First-principles data

Formula & Space group & Case & Functional & Remark & Result \\
\hline
ZnGeN$_{2}$ & I-42d, No. 122 & (110) surface, 6.4 Å film & PBEsol & - & surface energy 1.85 J/m2 \\
GaCuLaCa & F-43m, No. 216 & (110) surface, 5.1 Å film & r2SCAN+SOC & - & density of states within about 0.2 eV of the Fermi level 0.776 states/eV per atom \\
MoUC$_{2}$ & Pnma, No. 62 & - & HISS & - & density of states within about 0.4 eV of the Fermi level 0.437 states/eV per atom \\
Pt6Ni5Al & C2/m & - & PBEsol+SOC & - & density of states within about 0.4 eV of the Fermi level 1.382 states/eV per atom; largest spin moment on one atom 0.542 μB; largest orbital moment on one atom, in size 0.060 μB \\
AuPd$_{4}$La$_{2}$Sb$_{3}$ & P-4m2, No. 115 & neutral missing Sb atom (v$_\text{Sb}$) (4-fold site), 30-atom cell, from the pure elements & PET-MAD-S 1.6 (machine-learned potential) & - & formation energy 1.99 eV \\
stillwellite-type PbBPO$_{5}$ & - & - & TM & doubtful: it includes the strain energy of another functional's geometry & formation energy -2.17 eV/atom \\
Zr6C5 & C2/m & - & mBEEF & - & density of states within about 0.4 eV of the Fermi level 0.254 states/eV per atom \\
Ta2MoZnGa & Pmc21 & - & AM05 & doubtful: it includes the strain energy of another functional's geometry & energy of mixing from Ta2MoGa2 and Ta2MoZn2 in the P4/mbm structure -34.77 meV/atom \\
Ru$_{3}$Sr$_{2}$O$_{8}$ & C2/m, No. 12 & (110) surface, 5.4 Å film & HSE06 & doubtful: it includes the strain energy of another functional's geometry & surface energy 0.88 J/m2 \\
Sn$_{2}$SbSe$_{4}$ & Fdd2, No. 43 & (100) surface, 10.4 Å film & HSE06 & - & density of states within about 0.2 eV of the Fermi level 0.183 states/eV per atom \\
BiCaBa$_{2}$O$_{6}$ & R-3, No. 148 & (11-20) surface, 9.2 Å film & HSE06 & - & work function 6.52 eV \\
Pb$_{2}$MgS$_{3}$ & Immm, No. 71 & (100) surface, 7.9 Å film & HSE06 & - & ionization potential 5.08 eV \\